Calculated properties

The reaction [C6H6N]* + Hf(NO3)4 → NO3* + [C6H6N]Hf(NO3)3 at a full inhibitor layer of aniline (bound by aniline + OH* → C6H6N* + H2O; 4.2 per nm²) on amorphous HfO₂ surface bearing 6.7 OH groups per nm² (1.19 nm² cell) was studied in r2SCAN+rVV10 (remark: not checked against measurements; one patch of a glass that a learned potential made), where its reaction energy to the adsorbed products, relative to the separated reactants equals -0.92 eV and its E(separated products) − E(separated reactants) equals 0.78 eV.